| Formula | System | Method | Remark | Minimum removal energy over the sites sampled, any ligands coming from the surface [eV] |
|---|---|---|---|---|
| germanium (110), monolayer hydrogen-terminated (one H per top Ge atom), after 0.7 H per nm² are replaced by chlorine | removal of one surface atom as GeCl(g), in-plane supercell area: 1.36 nm2 | RPBE//r²SCAN+rVV10 | not checked against measurements; an upper bound | 3.21 |